Na$_{3}$Mn$_{2}$BiO$_{6}$ (sodium manganese bismuth oxide) (space group C2), +1.5% biaxial strain in the (001) plane
functional: EV93
remark: doubtful
hole eff. mass (directional harmonic avg.): 1.914 m_0

CsK$_{5}$P$_{2}$ (cesium potassium phosphide) (space group P3m1), on the lattice of RbK5P2
functional: HSEsol
remark: doubtful
hole eff. mass (directional harmonic avg.): 1.875 m_0

In3GaTe2Se2 (space group R3m)
functional: r2SCAN+D3(BJ)
remark: doubtful: the gap is so narrow that the bands may be inverted
hole eff. mass (directional harmonic avg.): 0.257 m_0

Ga$_{2}$AlAs$_{3}$ (gallium aluminum arsenide) (space group C222)
functional: GAM
hole eff. mass (directional harmonic avg.): 0.094 m_0
Hill-averaged shear modulus G$_{H}$: 40.64 GPa
polycrystalline Young's modulus (Hill): 97.99 GPa
ν$_{VRH}$: 0.205
empirically predicted hardness H$_{V}$: 6.137 GPa

Al$_{2}$B$_{4}$N$_{3}$As$_{3}$ (space group Amm2)
functional: r2SCAN+D3(BJ)
hole eff. mass (directional harmonic avg.): 0.417 m_0

In$_{2}$Ca$_{3}$O$_{5}$Se (space group P4/mmm)
functional: GGA-PBEsol
remark: doubtful
hole eff. mass (directional harmonic avg.): 0.898 m_0

AuBa$_{2}$O$_{2}$Br (space group R-3m)
functional: HSE06 hybrid DFT
remark: doubtful
hole eff. mass (directional harmonic avg.): 4.191 m_0

ordered Rb₁.₅K₀.₅ZnPb (space group Pm), -0.75% biaxial strain in the (001) plane
functional: r2SCAN meta-GGA
hole eff. mass (directional harmonic avg.): 1.133 m_0
elastic strain energy: 0.192 meV/atom
average in-plane stress (σ$_{xx}$ + σ$_{yy}$)/2 (tensile > 0): -0.088 GPa

Cd$_{2}$Pb$_{4}$O$_{4}$BrCl$_{3}$ (space group P1), -0.75% biaxial strain in the (010) plane
functional: r2SCAN+rVV10
hole eff. mass (directional harmonic avg.): 1.204 m_0
elastic strain energy: 0.767 meV/atom
average in-plane stress (σ$_{xx}$ + σ$_{yy}$)/2 (tensile > 0): -0.739 GPa

Al$_{7}$GaP$_{2}$As$_{6}$ (space group Pm), -2% biaxial strain in the (100) plane
functional: DFT-LDA
hole eff. mass (directional harmonic avg.): 0.255 m_0

In5PAs4 (space group Imm2)
functional: LAK
hole eff. mass (directional harmonic avg.): 0.132 m_0

cinnabar (HgS) (space group P3221), at 2 GPa
functional: PBEsol+D3(BJ)
hole eff. mass (directional harmonic avg.): 1.052 m_0

PbHfO$_{3}$ (lead hafnium oxide) (space group Ima2), +1.5% shear strain between [001] and [010]
functional: r2SCAN meta-GGA
hole eff. mass (directional harmonic avg.): 1.337 m_0
elastic strain energy: 0.490 meV/atom
σ$_{shear}$: 0.691 GPa

ZnSc2SnO6 (space group R3)
functional: r2SCAN meta-GGA
hole eff. mass (directional harmonic avg.): 1.929 m_0
median optical excitation energy: 8.530 eV

C$_{4}$H$_{6}$ (space group C2/m), -2.25% biaxial strain in the (001) plane, other dimensions held
functional: rVV10
hole eff. mass (directional harmonic avg.): 1.180 m_0
elastic strain energy: 0.942 meV/atom
average in-plane stress (σ$_{xx}$ + σ$_{yy}$)/2 (tensile > 0): -0.824 GPa

Cu$_{3}$AgNb$_{4}$O$_{12}$ (copper silver niobium oxide) (space group P1), at 5 GPa
functional: GGA-PBEsol
hole eff. mass (directional harmonic avg.): 2.569 m_0

LiTlBr2Cl2 (space group Cm)
functional: r2SCAN+D3(BJ)
remark: doubtful
hole eff. mass (directional harmonic avg.): 1.215 m_0

ZnMg$_{4}$SSe$_{4}$ (space group P1), -3% uniaxial strain along [001], other dimensions held
functional: GGA-PBEsol
hole eff. mass (directional harmonic avg.): 0.492 m_0
elastic strain energy: 5.936 meV/atom
longitudinal stress in uniaxial tension (+) or compression (−): -2.527 GPa

ZrTiO4 (space group Pmmm)
functional: GGA-PBEsol
hole eff. mass (directional harmonic avg.): 2.244 m_0

BaInAlO4 (space group I4mm)
functional: r2SCAN meta-GGA
hole eff. mass (directional harmonic avg.): 1.505 m_0

CaBiO$_{3}$ (calcium bismuth oxide) (space group R-3)
functional: r2SCAN+D3(BJ)
hole eff. mass (directional harmonic avg.): 1.323 m_0
median optical excitation energy: 4.797 eV

LuHf$_{2}$NbO$_{8}$ (lutetium hafnium niobium oxide) (space group I-4m2)
functional: AM05
hole eff. mass (directional harmonic avg.): 3.871 m_0

AlCdNO (space group Pmc2$_{1}$), on the lattice of ZnAlNO
functional: TASK
remark: doubtful
hole eff. mass (directional harmonic avg.): 0.974 m_0

C2H6I5SeTa (space group Cmc21)
functional: rVV10
remark: doubtful
hole eff. mass (directional harmonic avg.): 1.450 m_0